First-principles data

We ran r²SCAN-D4//ωB97X-D3(BJ) on the gas-phase dissociative ionization e⁻ + HfCl3(dmp) → HfCl3⁺ + dmp + 2 e⁻ (dmp: 3-dimethylaminopropyl) (remark: not checked against measurements) and found that its thermodynamic energy threshold E_thr at 0 K is 11.65 eV. We ran B2GP-PLYP-D3(BJ)//ωB97X-D3(BJ) on the reaction ReO(OH)(g) + e⁻ → ReO⁻(g) + OH(g) (remark: not checked against measurements) and found that its thermodynamic energy threshold E_thr at 0 K is 3.60 eV. When the gas-phase dissociative ionization e⁻ + Pd(CO)3 → Pd(CO)2⁺ + CO + 2 e⁻ is calculated with r²SCAN-D4//ωB97X-D3(BJ) (remark: not checked against measurements), the thermodynamic energy threshold E_thr at 0 K is 9.67 eV. When the gas-phase DEA reaction MoH4 + e⁻ → MoH3⁻ + H is calculated with ωB97M-V//ωB97X-D3(BJ) (remark: not checked against measurements), the thermodynamic energy threshold E_thr at 0 K is 1.30 eV. When the gas-phase dissociative electron attachment e⁻ + SiMe2(NHtBu) → SiMe2 + NHtBu⁻ is calculated with ωB97M-V//ωB97X-D3(BJ) (remark: not checked against measurements), the thermodynamic energy threshold E_thr at 0 K is 2.32 eV. When the reaction HfF(g) + e⁻ → Hf⁺(g) + F⁻(g) + e⁻ is calculated with CCSD(T)//ωB97X-D3(BJ) (remark: not checked against measurements; includes a large, rough spin-orbit shift; an atom's spin-orbit lowering may be too small), the thermodynamic energy threshold E_thr at 0 K is 10.03 eV. When the gas-phase ion-pair formation e⁻ + butyrolactone → C4H5O2⁺ (SMILES O=C1[CH]CCO1) (rearranged) + H⁻ + e⁻ (parent molecule: γ-butyrolactone) is calculated with r²SCAN-D4//ωB97X-D3(BJ) (remark: not checked against measurements), the thermodynamic energy threshold E_thr at 0 K is 11.56 eV. When the gas-phase EI fragmentation AlOCl2 + e⁻ → [AlCl2]⁺ + O + 2e⁻ is calculated with PBE0-D3(BJ)//ωB97X-D3(BJ) (remark: not checked against measurements), the thermodynamic energy threshold E_thr at 0 K is 12.35 eV. When the gas-phase dissociative electron attachment e⁻ + InMe(OMe) → InMe + OCH3⁻ is calculated with r²SCAN-D4//ωB97X-D3(BJ) (remark: not checked against measurements), the thermodynamic energy threshold E_thr at 0 K is 0.51 eV. When the gas-phase DEA reaction TeOBr2 + e⁻ → TeOBr⁻ + Br is calculated with B2GP-PLYP-D3(BJ)//ωB97X-D3(BJ) (remark: not checked against measurements; a ground state's spin is unsure), the thermodynamic energy threshold E_thr at 0 K is -0.18 eV. When the gas-phase dissociative electron attachment e⁻ + ZnMeF → ZnF⁻ + CH3 is calculated with r²SCAN-D4//ωB97X-D3(BJ) (remark: not checked against measurements), the thermodynamic energy threshold E_thr at 0 K is 1.19 eV. When the gas-phase dissociative electron attachment e⁻ + Co(CO)(NO)(PH3) → Co(CO)(PH3) + NO⁻ is calculated with B2GP-PLYP-D3(BJ)//ωB97X-D3(BJ) (remark: not checked against measurements; the double hybrid and the other functionals disagree; spin-contaminated), the thermodynamic energy threshold E_thr at 0 K is 0.71 eV.